Computed values

| Compound | Symmetry | System | Method | Result |
|---|---|---|---|---|
| monoclinic N3SrW (100) surface | P21/c, monoclinic | - | r²SCAN | IP 3.26 eV |
| orthorhombic silicon ditelluride (SiTe2) | Ibam, orthorhombic | - | rev-vdW-DF2 | total magnetic moment per atom 0.00 μ_B/atom |
| Ba5Y8Mn4O21 | I4/m | (110) surface | r²SCAN | surface energy per unit area 1.06 J/m^2 |
| triclinic CsHO7S2 (001) surface | P-1, triclinic | - | r2SCAN+rVV10 | IP 8.59 eV |
| Ca8As5Br | I-4 | - | r²SCAN | ρ 3.57 g cm⁻³; decomposition energy ΔEd (compound minus competing phases) -5 meV atom⁻¹; cohesive energy 3.81 eV atom⁻¹ |
| orthorhombic B6Ta5 | Cmmm, orthorhombic | - | r²SCAN | energy release (−ΔE) on reactive uptake of N2 4.54 eV per molecule; gravimetric N2 uptake in the first step 1.4 % |
| orthorhombic trimanganese carbide (Mn3C) | Pnma, orthorhombic | - | PBEsol+DMFT at 600 K with a fixed double counting, paramagnetic | DMFT bandgap Eg in the PM phase 0.0 eV; effective mass enhancement from dynamical mean-field theory 3.48; DMFT-calculated electronic heat capacity coefficient per f.u. 46.7 mJ/(mol K²); max. local √⟨m_z²⟩ (DMFT) 2.69 μ_B; largest PM-state long-lived site magnetic moment along one axis calculated with DMFT 1.84 μ_B |
| cubic BiFePd6 (110) surface | Fm-3m, cubic | - | r²SCAN | surface energy per unit area 1.43 J/m^2 |